First-principles data

formula; space group; case; functional; remark; result
InTi₂ScC; P4/mmm, #123; -; DFT-LDA; -; average DOS within approximately ±0.4 eV of the Fermi level 0.700 states/eV per atom
BaLa2O2; I4/mmm; (100) surface, 8.3 Å film; DFT (PBEsol); -; surface formation energy 0.57 J m-2
In₃Yb(111); Pm-3m, #221; d_slab = 5.3 Å; DFT-LDA; doubtful; work function 3.92 eV
W₂SrO₆(010); C2/m, #12; d_slab = 17.6 Å; r2SCAN meta-GGA; -; conduction band minimum below the vacuum level 4.56 eV
ZrCs₂Se₃; Cmcm, #63; niobium atom occupying a zirconium lattice site, sublattice concentration 1/4; r2SCAN meta-GGA; -; "total spin moment per cell 1 Bohr magnetons; largest local magnetic moment (spin contribution) 0.632 Bohr magnetons"
Ir2Co5; R-3m; -; optB88-vdW; -; "average DOS within approximately ±0.4 eV of the Fermi level 1.356 states/eV per atom; spin polarisation near the Fermi level -26.28 %; largest local magnetic moment (spin contribution) 1.631 Bohr magnetons"
silver chloride; -; (001) film, ~8 Å thick, outermost Ag replaced by Na; r2SCAN meta-GGA; -; E_vac − E_VBM 5.07 eV
PdAl2; Fm-3m; -; DFT-LDA; -; computed band gap 0.00 eV
Ti4FeNi; P4/mmm; (101) surface, 11.3 Å film; HSE06 hybrid DFT; -; average DOS within approximately ±0.2 eV of the Fermi level 0.643 states/eV per atom
SnCoSc₂O₆; R3, #146; neutral oxygen-site vacancy (site 2 of 2), pure-element reservoirs, 40-atom supercell; HSE06 hybrid DFT; doubtful: it includes the strain energy of another functional's geometry; E_f 5.14 eV
MoWNb(110); I4mm, #107; d_slab = 11.2 Å; PET-MAD-S 1.6 (machine-learned potential); -; surface formation energy 2.90 J m-2
SnAgPd₂; P4/mmm, #123; cadmium atom occupying a palladium lattice site (next to 8 Pd and 4 Sn), sublattice concentration 1/16; r2SCAN meta-GGA; -; energy of substitution 0.47 eV